WC predicts that Rh4ZrY [F-43m] (pressure: 15 GPa) has a calculated energy band gap of 0.0 eV.
DFT (PBE) predicts that HfZrGe2O8 [I-4] (+0.8% biaxial strain in the (001) plane) (remark: doubtful) has a hole effective mass (harmonic mean over directions) of 4.457 m_e.